r2SCAN run on monoclinic ScAl₇N₈ (space group No. 8), substitutional Bi impurity at the Al site, an ordered alloy, on the 2a site with 4 N neighbours at a mean 1.91 Å finished: nearest-neighbor Bi-N distance (charge state -2) = 2.33 Å, displacement of Bi from the lattice site in charge state -2 = 0.38 Å